Computed values

Q: What does N12 give for a titanium-for-vanadium substitution (Ti$_{\mathrm{V}}$) in Rb$_2$VMnF$_6$ (Fm$\bar{3}$m, no. 225) (1 in 4)?
A: The substitution energy is -0.81 eV.